Computed values

RPBE//rev-vdW-DF2 run on the reaction CH3OH* → CH3* + OH* on Ru(10-11) (remark: not checked against measurements) finished: reaction energy with each species adsorbed separately = -0.90 eV
PBEsol on HSE06 geometries run on α-alumina (R-3c, No. 167), H_i-Mg_Al, charge +1, spin 1/2, about C1 symmetry, nucleus: H with 1 O at 0.99 Å, part of the defect, 2.35 Å from the atom with the most spin (remark: this charge is never the stable one) finished: A_iso(¹H) = 0.10 MHz, electron–nuclear dipolar coupling A_dip of ¹H (A∥ = A_iso + 2A_dip) = 3.34 MHz, net unpaired spin inside the atomic Voronoi polyhedron = 0.000 electrons
r2SCAN+rVV10 run on Mo(CO)6/r-TiO2(110) (clean), undissociated, 0.87 molecules/nm² finished: closest bonding distance of adsorbate O to surface Ti = 2.55 Å, largest change in d(Mo–C) from the free to the adsorbed molecule = 0.015 Å
PBE0-D3(BJ) run on gas-phase reaction Se(OtBu)2 → Se(OH)(OtBu) + Me2C=CH2 finished: absolute wavenumber of the transition state's imaginary normal mode = 1168 cm-1, R_TS(C-H) for bond breaking = 1.270 Å, R_TS(O-C) for bond breaking = 2.239 Å, forming O-H bond length in the transition state = 1.368 Å
HSE06 on r2SCAN+rVV10 geometries run on HfO2 in the tetragonal P42/nmc structure with Ba replacing 3.12% of the cations, charge-balanced by vacancies on 1.56% of the O sites, lattice-matched to the polar phase's (001) plane under -2% biaxial strain, own minimum-energy orientation, cation disorder from a single Hf31BaO63 SQS (remark: not checked against measurements; the tetragonal cell is distorted, and is tetragonal only on average) finished: calculated band gap (counting any defect levels) = 5.82 eV
PBEsol on HSE06 geometries run on α-quartz silica, Sn_Si-C_Si, +1 charge state, S = 1/2, symmetry close to C1 finished: net spin magnetization summed over all C sites = 0.00 electrons, net spin magnetization summed over all O sites = 1.01 electrons, net spin magnetization summed over all Si sites = -0.01 electrons, net spin magnetization summed over all Sn sites = 0.00 electrons
PW6B95-D3(BJ)//ωB97X-D3(BJ) run on the gas-phase abstraction SiHCl3 + H → SiCl3 + H2 (remark: the same calculation in ωB97M-V missed its lab check on activation energies) finished: enthalpic barrier at 298 K from infinitely separated reactants along the doublet reaction path = 4.5 kJ mol⁻¹
r2SCAN meta-GGA run on In-Ga-O in the amorphous phase (In:Ga at. ratio 1:1), O atom (bonded to 3 In and 1 Ga; 3.32 Å from the defect) at an O vacancy (charge 0; the missing O was bonded to 1 In and 2 Ga; nearest metals Ga at 1.7 Å, Ga at 1.7 Å, In at 2.5 Å, In at 2.9 Å and Ga at 3.2 Å) (remark: not checked against measurements; a learned potential made the glass; with the core hole its sign may differ) finished: initial-state oxygen 1s core-electron binding energy minus its mean value in the film without defects = 0.42 eV, initial-state O 1s core-level binding energy shift relative to the same atom in the defect-free structure = 0.05 eV
rev-vdW-DF2 run on otherwise H-covered Ge(001)-2×1, with its top layer of Si, band of the rock of SiH2 bonded to two Ge (one mode per cell) at the reacting site before the step Cl* + H* → HCl(g) (with both atoms from the first of two neighbouring top atoms that aren't dimerised (SiH-Cl and SiH-H); each site atom also has an outer H), computational cell 2.6 nm² in area (remark: not checked against measurements) finished: I_IR per cell (E ⊥ surface) = 0.0 km/mol
ωB97M-V//ωB97X-D3(BJ) run on electron-induced heterolysis GaCl(OH)2 → GaCl(OH)⁺ + OH⁻ in the gas phase (remark: not checked against measurements) finished: reaction threshold energy from thermochemistry at 0 K = 10.49 eV
PBEsol on r2SCAN geometries run on added sodium atom in amorphous SiOₓ at x = 1.75, E_F at midgap (remark: not checked against measurements; the glass is a bond-switching model) finished: energetically favoured charge state = 1 e
ωB97M(2)//PBE0-D3(BJ) run on the gas-phase reaction BH2(nPr) → BH + C3H8 (remark: not checked against measurements) finished: reaction enthalpy at 298 K = 357.0 kJ mol⁻¹
LAK run on LaZnSn (P63/mmc, No. 194), r2SCAN-relaxed structure finished: ballistic conductance per unit area across the (0001) plane = 0.0687 ×10¹⁵ S/m², ballistic conductance per unit area across the (10-10) plane = 0.102 ×10¹⁵ S/m², ballistic conductance per unit area across the (11-20) plane = 0.103 ×10¹⁵ S/m², ballistic conductance per unit area across the (10-11) plane = 0.102 ×10¹⁵ S/m²
transition-state theory on HSE06-D3(BJ)//r2SCAN+rVV10 run on hydroxylated monoclinic ZrO2 (-111) surface with a bridging OH density of 4.5 nm⁻², reaction [C4H8O]H* + Hf(NMe2)4 → [C4H8O]Hf(NMe2)3* + HNMe2 (Hf(NMe2)4 = tetrakis(dimethylamido)hafnium) at a full inhibitor layer of butanal (bound by butanal + H* → C4H9O*; 3.0 per nm²), less one molecule per cell,, cell footprint 1.33 nm², gas pressure set to 10 Pa (remark: not checked against measurements; an unconfirmed saddle; with estimated vibrations) finished: decadic logarithm of the rate coefficient in s⁻¹ for reaction out of the adsorbed state at 250 °C = 0.5
rev-vdW-DF2 run on PhEt adsorbed on Mo(110) precovered with 8.0 O per nm², 1.12 nm² cell, PhEt: ethylbenzene (remark: the layer rearranges into a higher form than its reference, and a lower one may exist) finished: Bader charge on the adsorbate (net) = -0.60 e, adsorption-induced work function shift Δφ = -0.75 eV, highest harmonic vibrational frequency of the adsorbate = 3079 cm-1
r2SCAN meta-GGA run on Al self-adatom on fcc Al(210), non-reconstructed surface (remark: not checked against measurements; this ideal face wouldn't be stable in equilibrium) finished: Vineyard prefactor for hopping across [001] = 11 THz, magnitude of the imaginary frequency at the saddle point, across [001] = 2.2 THz